Calculated properties

| formula | symmetry | system | functional | remark | result |
|---|---|---|---|---|---|
| TiWN | #109 | - | OFR2 | doubtful: it includes the strain energy of another functional's geometry | ΔH_f -0.89 eV atom⁻¹ |
| Cd2HgZn2S5(010) surface | #8 | 4.0 Å film | hybrid DFT (HSE06) | - | IP 6.51 eV |
| Ta5Ni4P4 | #2 | - | DFT (r2SCAN) | - | length of lattice vector a 3.503 angstrom; b-axis lattice constant 7.209 angstrom; c-axis length 7.209 angstrom |
| Co4Pd | R-3m | - | optPBE-vdW | - | total magnetic moment per atom 1.37 μB/atom |